Calculations on a neutral H interstitial defect in F6 Rh1 Sr1 [R-3m] (24-atom cell) with TASK yield a density of states within about 0.4 eV of the Fermi level of 0.472 states/eV per atom, a spin polarisation near the Fermi level of -63.02 %, a net spin moment of the cell of 2 μB and a largest spin moment on one atom of 0.701 μB.
Calculations on Al substituting for B in YRh4B4 [P42/nmc] (1 in 16) with MS-B86bl yield a density of states within about 0.4 eV of the Fermi level of 0.390 states/eV per atom.
Calculations on As1 Bi2 Ti6 [P31m] with TPSS yield a density of states within about 0.4 eV of the Fermi level of 0.968 states/eV per atom.
With optB86b-vdW, we obtain for Ta on a lattice site in rhombohedral Sb [R-3m] (1 in 54) a density of states within about 0.4 eV of the Fermi level of 0.294 states/eV per atom.
Calculations on a P-for-Se substitution (site 2 of 4) in Hf1 Se1 Te1 [Pm] (1 in 8) with HSE06+D3(BJ) yield a density of states within about 0.4 eV of the Fermi level of 0.161 states/eV per atom.
Calculations on an Au-for-Rh substitution in Ga5 Rh1 Sc1 [P4/mmm] (1 in 4) with r²SCAN+rVV10 yield a density of states within about 0.4 eV of the Fermi level of 0.288 states/eV per atom.
With rVV10, we obtain for ZrMo3S8 [Imm2] a density of states within about 0.4 eV of the Fermi level of 0.319 states/eV per atom.
With r²SCAN, we obtain for a Bi-for-Sn substitution (site 6 of 6) in C1 Ge5 Sn6 [P1] (1 in 12) a density of states within about 0.4 eV of the Fermi level of 0.188 states/eV per atom.